1. hexagonal silicon carbide (SiC) in P6_3mc, B_i at the 90° C-core Shockley partial in the basal plane, 4H polytype, Burgers vector 1/3⟨1-100⟩, line along ⟨11-20⟩, glide plane (0001), core structure: glide set, with the double-period reconstruction, one defect per 12.3 Å of line: dielectric-dependent r2SCAN hybrid on r2SCAN geometries (remark: the same calculation in r2SCAN missed its lab check in Si; the core shifts or is rebuilt, so it depends on the defects' spacing) binding energy to the dislocation (positive = attractive) for a mid-gap Fermi level, charge state -1 at the core and +1 in the bulk 5.49 eV
2. Si in Fd-3m, Bi on Si's site at the Frank partial of vacancy type, Burgers vector 1/3⟨111⟩, line along ⟨110⟩, fault plane (111), core structure: 5/7 ring, with every atom fourfold, one defect per 15.4 Å of line: dielectric-dependent r2SCAN hybrid on r2SCAN geometries (remark: the same calculation in r2SCAN missed its lab check) E_b to the dislocation (q = +1, E_b > 0 attractive) 0.75 eV